{"formula": "CdIn2SrCl6", "sg": "R3", "xc": "HLE16", "computed smallest direct gap [eV]": 3.999}